{"formula": "tetragonal intermetallic CoNi3Ag2Al6", "sg": "I4mm", "xc": "r2SCAN", "K_0 [GPa]": 144}
{"formula": "MnHfAs2", "sg": "P-3m1", "xc": "PBEsol", "K_0 [GPa]": 87}
{"formula": "hexagonal intermetallic BaRh3Zn2", "sg": "P6/mmm", "xc": "HSE06", "K_0 [GPa]": 113}
{"formula": "orthorhombic intermetallic Mn5Fe2Ni3", "sg": "Cmmm", "xc": "r2SCAN", "remark": "doubtful: this method may have relaxed the cell to another structure than the given one", "K_0 [GPa]": 139}